{"compound": "Ge vacancy (V_Ge) near the interface of a coherent Si0.5Ge0.5 film on Si(001)", "system": "7.7 Å into Si0.5Ge0.5 from interface 1, local environment 3 Ge + 1 Si", "method": "TASK", "remark": "one site in one model; a nearby site is lower; a lower state of another sort isn't counted; the defect moves or rebonds away from this site; the same calculation in HSE06 missed its lab check", "transition level above valence band of Si0.5Ge0.5 (-1/-2) [eV]": 0.30}